Computed values

Task: estimate the r²SCAN result for Nb4BC in Fdd2.
Answer: mean distance from B to its 6 nearest neighbours 2.247 Å

Q: What does r²SCAN give for Sc2GaBN4 in P1?
A: The mean distance from B to its 6 nearest neighbours is 2.330 Å.